DFT results

With r²SCAN on HSE06 geometries, we obtain for the complex formed by a missing Ga atom and a Sn dopant on a Ga site in wurtzite gallium(III) nitride (charge +1, spin 3/2, about Cs symmetry, nucleus: Ga with 4 N at 1.93 to 1.95 Å, 1.93 Å from the atom with the most spin, mean of 2 alike, the lower in isotropic coupling's size of 2 such) (remark: the ground state is unsure; the isotropic part lacks core polarization; in a test radical the isotropic part was over 25% off the all-electron value) an isotropic ⁶⁹Ga hyperfine coupling a of -36.1 MHz and an axial ⁶⁹Ga hyperfine coupling b (A∥ = a + 2b) of 0.40 MHz.

With r²SCAN on HSE06 geometries, we obtain for Hf on Ga's site next to Mg on Ga's site in β-Ga2O3 (space group C2/m) (charge +1, spin 1/2, on the Ga site with 6 O at a mean 2.00 Å and the Ga site with 6 O at a mean 2.00 Å, about C1 symmetry, nucleus: Ga with 4 O at 1.81 to 1.92 Å, 1.92 Å from the atom with the most spin) (remark: the isotropic part lacks core polarization; in a test radical the isotropic part was over 25% off the all-electron value) an isotropic ⁶⁹Ga hyperfine coupling a of -75.2 MHz and an axial ⁶⁹Ga hyperfine coupling b (A∥ = a + 2b) of 1.84 MHz.

With HSE06 hybrid DFT, we obtain for the complex formed by an O dopant on a P site and a Mg dopant on a Ga site in 3C-gallium(III) phosphide (charge -1, spin 1/2, about Cs symmetry, nucleus: Ga with 4 P at 2.36 to 2.37 Å, 3.9 Å from the atom with the most spin) (remark: the isotropic part lacks core polarization) an isotropic ⁶⁹Ga hyperfine coupling a of 96.9 MHz and an axial ⁶⁹Ga hyperfine coupling b (A∥ = a + 2b) of 4.55 MHz.

With HSE06 hybrid DFT, we obtain for the complex formed by a missing Ga atom and a Si dopant on a Ga site in zinc-blende gallium(III) arsenide (space group F-43m) (charge -1, spin 1/2, about C1 symmetry, nucleus: Ga with 4 As at 2.45 to 2.48 Å, 2.45 Å from the atom with the most spin) (remark: the isotropic part lacks core polarization) an isotropic ⁶⁹Ga hyperfine coupling a of -40.4 MHz and an axial ⁶⁹Ga hyperfine coupling b (A∥ = a + 2b) of 4.87 MHz.

Calculations on Ga on Hf's site next to W on Hf's site in HfZrO4 (space group Pc) (polar orthorhombic phase, Hf and Zr in alternate (001) planes, charge -1, spin 1, about C1 symmetry, nucleus: Ga with 5 O at 1.94 to 2.09 Å, part of the defect, 3.65 Å from the atom with the most spin) with r²SCAN on HSE06 geometries (remark: the isotropic part lacks core polarization; in a test radical the isotropic part was over 25% off the all-electron value) yield an isotropic ⁶⁹Ga hyperfine coupling a of 47.0 MHz and an axial ⁶⁹Ga hyperfine coupling b (A∥ = a + 2b) of 1.04 MHz.